Simulation summary

- Hf-substituted perovskite SrTiO3 (1 Hf on Ti sites per 8 formula units), stress-free: DFT (LDA) (remark: not checked against measurements) E − 0.875 E(perovskite SrTiO3) − 0.125 E(perovskite SrHfO3) 41.5 meV per formula unit
- Al(N(CH3)2)Cl2* → Al(N(CH3)2)Cl* + Cl* on the Al/Ni-terminated NiAl(110) surface: optB88-vdW//rev-vdW-DF2 (remark: the same calculation in rev-vdW-DF2 missed its lab check) activation energy from the adsorbed reactant 0.40 eV, ETS relative to the gas-phase reactant -1.86 eV
- wurtzite AlN, vacancy-assisted diffusion of substitutional Zr on Al sites, path: the lowest for long-range travel, charge -2: DFT (r2SCAN) (remark: a rival form or path lies close; not checked against measurements) activation volume for migration (positive when the barrier increases with pressure) 2.8 Å^3, ∂Em/∂ε_biax in the (001) plane, tensile strain positive 93 meV/%, smallest signed change in migration barrier per unit tensile strain over all orientations, uniaxial stress along [100] 20 meV/%, largest (most positive) strain coefficient of the migration energy among orientations, under uniaxial tension along [100] 43 meV/%
- CH3CH2CH2CH2(ads) → CH3CH2CH2CH(ads) + H(ads) on Si-terminated NbSi2(10-12): r2SCAN+rVV10//rev-vdW-DF2 (remark: not checked against measurements) reaction energy at infinite separation of the adsorbed species 0.07 eV
- H:Si0.5Ge0.5(100)-(2×1) with both atoms of every dimer singly H-terminated, O atom (in C5H11O2; bonded to C, and to Si of the surface) of reacted tBuCOOH (turned into C5H11O2 (with H from the slab, on Si)), coverage 0.82 per nm²: PBEsol ΔSCF on r2SCAN+rVV10 geometries (remark: not checked against measurements; one random arrangement of the alloy; other products may be lower) core-level O 1s binding-energy shift (relative to O bonded to C in gaseous tBuCOOH) -1.60 eV
- anatase-phase TiO2 with 2 La substituted for Ti and 1 O atom removed in a cell of 16 formula units, lowest arrangement found, stress-free, space group P1, the ideal anatase cell's axes a ≤ b: DFT-PBEsol (remark: the same calculation in r2SCAN+rVV10 missed its lab check; the anatase cell is partly reconstructed; functionals give different space groups; the cell is polar, so this may be a frozen ferroelectric's response) soft-mode wavenumber along a 229 1/cm, frequency of the soft mode polarized along b 243 1/cm, frequency of the soft mode polarized along c 297 1/cm, soft-mode fraction of the ionic dielectric constant along a 0.16, soft-mode dielectric strength normalised to the sum over all polar phonons (E ∥ b) 0.11, c-axis soft-mode contribution normalized to the c-axis ionic dielectric constant 0.08
- (31-41) TB in h.c.p. Ti: DFT (r2SCAN) (remark: r2SCAN puts another bulk phase lower; may depend on the cell's size; the boundary is a wide layer) distance from the centre of the largest interstitial void to the nearest atomic nucleus 2.04 Å
- baddeleyite-type HfO2, F–F defect pair (F_O–F_O), charge -1, spin 1/2, on the O site with 3 Hf at a mean 2.08 Å and the O site with 3 Hf at a mean 2.08 Å, about C1 symmetry, nucleus: O with 4 Hf at 2.13 to 2.19 Å, 2.18 Å from the atom with the most spin: r2SCAN on HSE06 geometries (remark: the sign means little, as η is near 1) ¹⁷O NQCC -1.10 MHz
- isolated system of one neutral nickel atom and one neutral copper atom, lowest electronic state found, relative to the separate atoms: scalar-relativistic MP2 (remark: not checked against measurements) V(r = 1.5 Å) 5.920 eV, V(r = 1.6 Å) 2.892 eV, V(r = 1.8 Å) -0.463 eV, V(r = 2 Å) -1.731 eV
- rhombohedral AlF3, C replacing Al: hybrid DFT (HSE06) (remark: the host's gap may be too narrow; this method missed its lab check) (-/2-) charge transition level above the VBM 8.14 eV, (-/2-) charge transition level below the CBM 2.39 eV, (2-/3-) charge transition level above the VBM 9.03 eV, (2-/3-) charge transition level below the CBM 1.50 eV
- pseudomorphic Pt/Ir(110), 2 monolayers: r2SCAN+rVV10 work function (WF) 5.25 eV, shortest distance between the first layer and substrate Ir atoms 2.75 Å, Bader charge q per atom, first atomic layer -0.05 e, absolute value of the Hirshfeld-projected spin moment per atom, top layer 0.00 μ_B, d-band center (εd) of the topmost layer relative to EF -2.34 eV
- Σ3 (111)[1-10] symmetric tilt grain boundary in CsCl-type IrAl: DFT (r2SCAN) min. Al-Al interatomic distance, d_min 2.98 Å, shortest Al-Ir contact 2.50 Å, min. Ir-Ir interatomic distance, d_min 2.58 Å
- low-density a-InGaZnO4 (ρ = 5.24 g/cm³), In atom (bonded to 5 O; 3.95 Å from the defect) at an O vacancy (charge +2; the missing O was bonded to 2 In and 2 Zn; nearest metals Zn at 2.3 Å, In at 2.5 Å, Zn at 3.1 Å, Ga at 3.3 Å and In at 3.3 Å): DFT (r2SCAN) (remark: such values missed their lab check, which had only other elements; a learned potential made the glass; the sign means little, as η is near 1) ¹¹⁵In quadrupolar coupling constant C_Q 222 MHz, EFG asymmetry parameter η 0.97
- orthorhombic LuSi (space group Cmcm, orthorhombic), O at an interstitial site: DFT (r2SCAN) (remark: not checked against measurements) formation energy relative to the most stable O site in the extreme Lu-rich limit, where a native defect has zero formation energy 1.05 eV, formation energy relative to the most stable O site in the extreme Si-rich limit, where a native defect has zero formation energy 0.00 eV, formation energy above that of the most favorable O site, for chemical potentials at the middle of their allowed range 0.00 eV
- Langmuir–Hinshelwood step IrCl(CO)3* + Si(CH3)3* → Ir(CO)3* + SiCl(CH3)3* on Ir(111): harmonic transition-state theory on RPBE//rev-vdW-DF2 log10 of the forward rate constant in s⁻¹ at 200 °C, per site at unit coverages -0.6, log10 of the forward rate constant in s⁻¹ at 300 °C, per site at unit coverages 1.7, log10 of the forward rate constant in s⁻¹ at 400 °C, per site at unit coverages 3.4, 300 °C reverse rate constant per site at unit coverages, log10(k/s⁻¹) -0.7
- amorphous In-Ga-Zn oxide (In:Ga:Zn = 2:3:1), H atom (neighbours Zn at 1.75 Å (which has 4 O), Ga at 2.19 Å (4 O); nearest O at 2.02 and 2.40 Å) at interstitial H (charge 0; as H on metal; nearest metals Zn at 1.8 Å, Ga at 2.2 Å, In at 2.5 Å, Ga at 3.2 Å and Ga at 3.4 Å): DFT (r2SCAN) (remark: a learned potential made the glass; the structure isn't a minimum in HSE06; this form is never the stable one in HSE06) local s spin magnetization inside the PAW sphere 0.197 electrons